Calculated properties

fluorinated monoclinic HfO2(-111), with 18.3 F per nm², surface Hf atom (bonded to 4 O and 4 F; 2.4 Å below the adsorbate-free surface's top heavy atom; one of 3 alike) beside intact adsorbed SiMe3(NMe2), coverage 0.76 per nm² by PBEsol ΔSCF on r²SCAN+rVV10 geometries (remark: its lab check passed, but had no case like this; the surface is metastable, as it has a lower form; its calibration, in a metal, may not carry over; a bond of the surface opens; less sure for a transition metal in a compound) → Hf 4f7/2 binding energy (referenced to the vacuum level of the adsorbate-free surface, calibrated to one measured line) 24.13 eV